RPBE//rev-vdW-DF2 gives the reaction Co(CH3C(O)CHC(CH2)O)(acac)* → Co(acac)* + CH3C(O)CHC(CH2)O* on Si-terminated CoSi2(111) (acac: acetylacetonate) (remark: the barrier may be too low, as DFT didn't follow the whole path; the barrier may be far too high, as the path may not begin at the reactant's lowest pose; the top lies below the separated reactants or products) a transition-state energy relative to the adsorbed reactant of -0.02 eV.
LAK predicts that SrPd$_2$Ge$_2$ in #139 (r2SCAN-relaxed structure) has a mean Fermi velocity v$_F$ of 6.83 ×10⁵ m/s.
rev-vdW-DF2 gives the reaction MoH2Cp2* → MoH2(Cp)* + (Cp)* on Mo(110) precovered with 11.4 H per nm² (in-plane cell area 1.75 nm²) (remark: this method missed its lab check on clean surfaces' barriers) an apparent activation barrier, referenced to the gas-phase reactant of -3.39 eV.
r2SCAN+rVV10 predicts that a freestanding (111)-oriented brookite (Pbca) TiO$_2$ film 5 cation layers thick (orientation given in the axes of a 9.2 × 5.4 × 5.1 Å cell, both faces clean) (remark: not checked against measurements; these methods wrongly put other TiO2 phases below rutile) has a ΔE vs. bulk rutile (P42/mnm) of 265.3 meV per cation and an E$_{bulk}$(parent crystal) − E$_{bulk}$(rutile, P42/mnm) of -15.8 meV per cation.
r²SCAN gives an In atom (bonded to 5 O; to 6 O without the defect; 3.67 Å from the defect) at an O vacancy (charge +2; the missing O was bonded to 1 In and 2 Ga; nearest metals Ga at 2.1 Å, In at 2.4 Å, Ga at 2.6 Å, In at 3.3 Å and In at 3.3 Å) in amorphous oxide of In and Ga in the atomic ratio 2:1 (remark: not checked against measurements; a learned potential made the glass; without the cell's charged background, about 0.2 eV higher per unit of positive charge; with the core hole its sign may differ) an initial-state contribution to the In 1s binding energy shift from the average over In atoms in the defect-free film of -0.09 eV and an initial-state contribution to the In 1s binding energy shift, referenced to the same atom with no defect present of 0.04 eV.
B3LYP-D4/C-PCM with 12 explicit outer waters predicts that [AlF(OH)(H$_2$O)$_4$]⁺ in aqueous solution (singlet state, octahedral geometry) has a mean Al–F bond distance of 1.800 Å, a mean bond length ⟨Al–OH⟩ of 1.847 Å, a mean Al–O(water) bond distance of 1.940 Å, a no. of H-bonds donated to outer H₂O of 9 and a count of accepted hydrogen bonds from outer-sphere water of 4.
a mean-field microkinetic model on RPBE//rev-vdW-DF2 (worse than guessing on published processes) predicts that thermal ALD of TiSi2 on Si-terminated C54-TiSi2(111) from Ti(CH3CH(CH3)O)4, then SiH3Cl (doses: 10 Pa for 2 s then 100 Pa for 10 s, with 5 s purges) (remark: this model missed its lab check; the model has no sink for the precursor's carbon, so any that stays limits growth; saturation is unsure, as dense layers rebuild the surface; no growth of TiSi2; that may be false, as this functional puts deposition too far uphill) has a net per-cycle Si growth at 400 °C of 0.00 atoms/nm² and a net per-cycle Ti growth at 400 °C of 0.00 atoms/nm².
r2SCAN + Landauer transport gives the Σ89 (13 3 0)[001] symmetric tilt grain boundary in bcc W (remark: this method missed its lab check) a resistance-area product of 1.02 fΩ m², a R̄ of 47.2 % and a ballistic Landauer conductance per unit area of 0.4636 ×10¹⁵ S/m².
DD-PBE0 on HSE06 geometries gives H at an interstitial site in 4H-silicon carbide in #186 (4H polytype, charge 0, spin 1/2, about C3v symmetry, nucleus: Si with 4 C at 1.88 to 1.89 Å, 3.95 Å from the atom with the most spin, mean of 3 alike) (remark: this charge is never the stable one) a local spin population from Voronoi analysis of 0.017 electrons.
r2SCAN ΔSCF on r2SCAN+rVV10 geometries predicts that a surface Hf atom (bonded to 5 F and 3 O; 2.1 Å below the adsorbate-free surface's top heavy atom) beside reacted HfI4 (split into HfI3 (on F) and I (on Hf)) on fluorinated m-HfO$_2$($\bar{1}$11) slab with 18.3 F atoms per nm² of surface (adsorbed at an areal density of 0.76/nm²) (remark: its lab check passed, but had no case like this; the surface is metastable, as it has a lower form; its calibration, in a metal, may not carry over; other products may be lower; less sure for a transition metal in a compound) has a Hf 4f7/2 core ionization energy (relative to the vacuum level of the surface with no adsorbate, calibrated using one experimental peak) of 24.23 eV.
rev-vdW-DF2 on r2SCAN+rVV10 geometries gives the reaction Si-N + H2O → Si-OH + H-N of one molecule with one Si-N bond in amorphous Si$_2$N$_2$O network (lowest identified by screening such bonds) (remark: the same calculation in r2SCAN+rVV10 missed its lab check on reaction energies; a learned potential made the glass) a ΔE$_{rxn}$ (vs. free molecule + empty glass, negative = favourable) of -1.60 eV.
r2SCAN on r2SCAN+rVV10 geometries predicts that the reaction Si-N + CH3OH → Si-OCH3 + H-N of one molecule with one Si-N bond in hydrogenated amorphous silicon carbonitride (SiCN:H) with 39% H (modelled as Si36N22C28H54) (at one 1.72 Å bond picked as typical, with the attacked Si bonded to 2 N and 2 C, and the leaving N to 3 Si at angles of 113° and 121° to the bond) (remark: the same calculation in r2SCAN+rVV10 missed its lab check on reaction energies; the glass is a bond-switching model; the attacked bond doesn't fully break) has a ΔE$_{rxn}$ (vs. free molecule + empty glass, negative = favourable) of 1.61 eV.